First-principles data

AuCu4Sb [F-43m] by r2SCAN -> bulk modulus B 131 GPa
YAu2Al2 [I4/mmm] by r2SCAN -> bulk modulus B 113 GPa
Pd6ScTe [P4/mmm] by r2SCAN -> bulk modulus B 150 GPa
LaCa7N3 [P3m1] by r2SCAN+rVV10 -> bulk modulus B 36 GPa
SnCr4CuSe8 [F-43m] by r2SCAN -> bulk modulus B 69 GPa
ReK2I6 [P2_1/c] by r2SCAN+rVV10 -> bulk modulus B 14 GPa
Au4La3Ba [Pm] by r2SCAN -> bulk modulus B 60 GPa
Rb2ZrI6O18 [R-3] by r2SCAN -> bulk modulus B 26 GPa
Ta4CoNi [I422] by r2SCAN -> bulk modulus B 235 GPa
Re3Ba5O15F [P6_3cm] by r2SCAN -> bulk modulus B 62 GPa
Al2Zn13 [R-3m] by r2SCAN -> bulk modulus B 74 GPa
BaZn(SeO3)2 [P21/c] by r2SCAN -> bulk modulus B 31 GPa
YSO5H [P2_1/c] by r2SCAN -> bulk modulus B 70 GPa
C10H12N8S2Zn [C2/c] by r2SCAN+rVV10 -> bulk modulus B 13 GPa
SnPd6Mg [P4/mmm] by r2SCAN -> bulk modulus B 155 GPa
AlMoSc [Amm2] by r2SCAN -> bulk modulus B 126 GPa
AlHg2CuSe4 [I-4] by r2SCAN+rVV10 -> bulk modulus B 63 GPa
MoCa2O4F [C2/m] by r2SCAN+U -> bulk modulus B 106 GPa
Hf2Pd3Cu2 [C2/m] by r2SCAN -> bulk modulus B 169 GPa
Al2Cu2PdFeHf2 [P-4m2] by r2SCAN -> bulk modulus B 151 GPa
Zn9Cu3Zr [C2/m] by r2SCAN -> bulk modulus B 120 GPa
AuSc2Y [Immm] by r2SCAN -> bulk modulus B 67 GPa
Fe2Se3O9 [P6_3/m] by r2SCAN+U -> bulk modulus B 31 GPa
AuAg8 [I4/mmm] by r2SCAN -> bulk modulus B 109 GPa
WCaON2 [P1] by r2SCAN -> bulk modulus B 154 GPa
IrSrSi2 [Cmcm] by r2SCAN -> bulk modulus B 106 GPa
Hf3MgN4 [Pm-3m] by r2SCAN -> bulk modulus B 260 GPa
RaMnP2O7 [P-1] by r2SCAN+U -> bulk modulus B 56 GPa
YPO [Pnma] by r2SCAN -> bulk modulus B 133 GPa
CoCrCaP2 [I-4m2] by r2SCAN -> bulk modulus B 65 GPa
Hf2Zr3P2Te4 [R-3m] by r2SCAN+rVV10 -> bulk modulus B 62 GPa
Bi2CuMnSe5 [Cmc21] by r2SCAN+rVV10 -> bulk modulus B 27 GPa